First-principles data

Task: estimate the HSE06 result for the C$_{\mathrm{N}}$ defect in wurtzite aluminum nitride (defect charge of -1).
Answer: on-site force constant of C along the softest direction 23.9 eV/Å², middle eigenvalue of the on-site force-constant matrix of C 27.1 eV/Å² and on-site force constant of C along the stiffest direction 27.1 eV/Å²

Task: estimate the DLPNO-CCSD(T)/CBS//B3LYP-D4 plus ωB97M-V/SMD solvation result for HF$_2$⁻-mediated Si–N bond breaking in the Si(NHSiH$_3$)$_2$(NH$_2$)-NH$_2$ cluster model of silicon nitride in water (associative pathway, 3 additional explicit waters, etchant concentration 1 mol/L) (remark: this method missed its lab check; the change with temperature is unreliable; ωB97M-V's Si-N barriers are far below those from measured etch rates).
Answer: log10 k (Eyring, per bond, k in s⁻¹, 80 °C, 1 M etchant) 5.3

Task: estimate the LAK on r²SCAN geometries result for an O atom (bonded to 2 In, 1 Ga and 1 Zn; 2.96 Å from the defect) at an O vacancy holding one H (charge -1; as H on metal; the missing O was bonded to 2 In, 1 Ga and 1 Zn; nearest metals Zn at 1.8 Å, In at 1.8 Å, Zn at 2.5 Å, In at 2.7 Å and In at 3.5 Å) in amorphous mixed oxide of indium, gallium and zinc in the atomic proportions 4:1:1 (remark: such values missed their lab check; a learned potential made the glass; it may ionize in a larger cell; metals trap two of the electrons, and in HSE06 such forms are almost never as stable as charge +1).
Answer: ¹⁷O quadrupolar coupling constant C_Q 2.35 MHz

Q: What does r²SCAN give for the N$_{\mathrm{i}}$ defect in HZO [Pc] (-3 charge state, polar o-phase, Hf and Zr ordered on alternate (001) planes, O site with O–Zr = 2.04–2.16 Å (×2) and O–Hf = 2.13 Å (×1)) (remark: such values missed their lab check; metastable, as the same atoms form a lower defect)?
A: The O 1s binding energy shift relative to defect-free bulk in the initial-state approximation (single atom 3.3 Å from the defect centre) is -0.81 eV, the initial-state O 1s core-level binding-energy shift relative to the perfect crystal (single atom 3.4 Å from the defect center, lower value of the 2 inequivalent sites at that distance) is -0.52 eV, the O 1s BE shift vs. defect-free bulk in the initial-state approximation (single atom 3.4 Å from the defect centre, higher-valued of 2 environments at this distance) is -0.44 eV, the O 1s binding energy shift relative to defect-free bulk in the initial-state approximation (single atom 4.1 Å from the defect centre) is -0.60 eV and the O 1s binding energy shift relative to defect-free bulk in the initial-state approximation (single atom 4.7 Å from the defect centre) is -0.61 eV.

Task: estimate the transition-state theory on r²SCAN+rVV10 result for the reaction OH* + phenol → OPh* + H2O on a-SiO$_2$ with an OH site density of 4.1 sites/nm² (cell footprint 1.45 nm², gas pressure set to 10 Pa) (remark: this method missed its lab check on sticking probabilities; one patch of a glass that a learned potential made; the adsorbed and transition states count from slightly different forms of the surface; the slab has a lower form).
Answer: activation energy of the reaction from the adsorbed state, from the local Arrhenius slope at 250 °C 1.41 eV, log10 A (s⁻¹), reaction from the adsorbed state, 250 °C 13.2 and log10 of the forward rate constant from the adsorbed state (s⁻¹) at 250 °C -0.4

Q: What does r²SCAN+rVV10 give for Pca2₁ HfO$_2$ with 6.25% Ce on the cation sites ((111) film, in-plane biaxial strain +3%, a single quasi-random Hf$_{30}$Ce$_2$O$_{64}$ configuration)?
A: The average QTAIM atomic charge of Ce is 2.42 e, the average QTAIM atomic charge of Hf is 2.73 e and the average QTAIM atomic charge of O is -1.36 e.

Q: What does r²SCAN give for a Ga atom (bonded to 4 O; to 5 O without the defect; 2.35 Å from the defect) at an O vacancy (charge 0; the missing O was bonded to 1 In, 2 Ga and 1 Zn; nearest metals Ga at 1.5 Å, Zn at 1.7 Å, Ga at 2.4 Å, In at 2.5 Å and In at 3.5 Å) in a-InGaZnO$_4$ (cooling rate 270 K/ps) (remark: not checked against measurements; a learned potential made the glass; with the core hole its sign may differ)?
A: The initial-state Ga 1s core-level shift (CLS) from the mean Ga binding energy in the defect-free film is 0.11 eV and the Ga 1s binding energy shift without final-state effects, relative to the same atom in the absence of the defect is 0.15 eV.

Task: estimate the LAK on r²SCAN geometries result for the monoclinic β polymorph of Ga$_2$O$_3$ (C2/m) with Ga-site Sn doping (site fraction 4.17%, dopant density 1.6×10²¹/cm³) (charge-neutral periodic doping, site bonded to 6 oxygen atoms, cell fixed to the undoped r2SCAN lattice, dopant site symmetry m, no spin-orbit interaction) (remark: the same calculation in HSE06 missed its lab check).
Answer: calculated change in E$_g$ on adding as many electrons to the undoped host in jellium -0.009 eV, blue shift of the absorption edge of the undoped host at the same electron concentration in jellium 1.345 eV, electron optical effective mass (undoped host, same electron concentration, jellium background) 0.482 m0 and unscreened plasma energy ħω_p of the undoped host at the same electron density in jellium 2.13 eV

Task: estimate the ωB97X-D3(BJ) result for gaseous MoCl3(NEt2) (name: trichloro(diethylamido)molybdenum).
Answer: center-to-ligand d$_{min}$(Mo–Cl) 2.266 Å, maximum Mo–Cl distance (central atom to ligand) 2.277 Å, interatomic distance d(Mo-N) 1.864 Å, smallest Cl–Mo–Cl valence angle 99 deg, ∠(Cl–Mo–Cl)_max 125 deg and θ$_{min}$(Cl–Mo–N) 101 deg

Task: estimate the r²SCAN+rVV10//rev-vdW-DF2 result for the reaction Rh(CH2CHCH2)3* + O* → Rh(CH2CHCH2)2* + CH2CH(CH2)O* on Rh(211) (remark: this method puts whole depositions too far uphill; the slab's lower magnetic state isn't used).
Answer: surface reaction energy ΔE, each adsorbate in its own cell 0.06 eV

Task: estimate the HSE06 result for a freestanding 2H-phase MoS$_2$ monolayer with one Mo atom replaced by S under 2% in-plane biaxial compression (remark: such sites, shapes and spins missed their lab check).
Answer: net spin magnetic moment (q = +1) 1 μB, net spin magnetic moment (q = -1) 1 μB and net spin magnetic moment (q = -2) 0.0 μB

Q: What does PBE0-D3(BJ)/SMD//B3LYP-D4 give for the aqueous reaction CH3C(O)OOH + Ge(OH)(GeH3)3 → CH3COOH + Ge(OH)(GeH3)2(OGeH3) (undissociated molecules at 1 mol/L in pure water, no explicit solvent) (remark: checked against only a few measurements)?
A: The reaction Gibbs energy Δ$_r$G at 25 °C is -347.2 kJ mol⁻¹.

Task: estimate the LDA result for (Zn, Ta) co-doped layered hexagonal AlN with 4.17% Zn and 2.08% Ta on the cation sites, layers held flat (unstressed, disorder represented by a single Al$_{45}$Zn$_2$TaN$_{48}$ quasirandom cell) (remark: not checked against measurements).
Answer: energy relative to the wurtzite-type (B4) structure 173.4 meV per formula unit

Q: What does LAK on r²SCAN geometries give for an O atom (bonded to 3 Ga; 3.82 Å from the defect) at an O vacancy (charge 0; the missing O was bonded to 3 Ga; nearest metals Ga at 1.4 Å, Ga at 1.6 Å, Ga at 2.1 Å, Ga at 3.0 Å and Ga at 3.4 Å) in Ga$_2$O$_3$ with an amorphous structure (remark: such values missed their lab check; a learned potential made the glass)?
A: The ¹⁷O quadrupolar coupling constant C_Q is 4.82 MHz.

Q: What does ωB97M-V with measured sublimation enthalpies give for the reaction MoCp(CO)2(NO)(g) + 5/2 CH3OH(g) → Mo(s) + CpH(g) + 9/2 HCHO(g) + NO(g) (remark: this method missed its lab check)?
A: The reaction enthalpy at 298 K is 3.98 eV.

Q: What does ωB97M-V/SMD//B3LYP-D4 give for the second intermediate in the aqueous cleavage of the Si-O bond of Si(OH)F2-OH by H3PO4 (3 further explicit waters, etchant at 1 mol/L, associative path; at this point: adduct)?
A: The WBI(Si–O_leaving) is 0.76, the IAO charge on the central Si atom is 1.99 e and the q$_{IAO}$(leaving O) is -0.91 e.